First-principles data

crystal & system & functional & remark & result \\
\hline
F-43m phase of SiGe with Sn-for-Ge substitution at 6.25% of the Ge positions (doping level 1.5×10²¹ cm⁻³) & ordered alloy, periodic dopants in charge state q = 0, undoped lattice parameters from r2SCAN, w/o SOC & HSE06 on r2SCAN geometries & not checked against measurements & shift of the valence band edge on doping (aligned at the host's cores) 0.045 eV; spectral weight kept by the valence band edge 98 %; share of the valence band edge on Sn 5.8 %; shift of the conduction band edge on doping (aligned at the host's cores) 0.003 eV; spectral weight kept by the conduction band edge 99 %; share of the conduction band edge on Sn 4.0 % \\
bare Ru(0001) & inhibitor layer of ethanol (bound by EtOH → C2H5O* + ½ H2), 1.57 nm² cell & RPBE//r2SCAN+rVV10 & r2SCAN+rVV10 missed its lab check on layers' densities and losses & reaction energy per added molecule (from 0 to 0.6 per nm²) -0.15 eV; reaction energy per added molecule (from 0.6 to 1.3 per nm²) -0.03 eV; reaction energy per added molecule (from 1.3 to 1.9 per nm²) 0.01 eV; reaction energy per added molecule (from 1.9 to 2.5 per nm²) 0.14 eV; reaction energy per added molecule (from 2.5 to 3.8 per nm²) 0.23 eV; reaction energy per added molecule (from 3.8 to 4.4 per nm²) 0.21 eV \\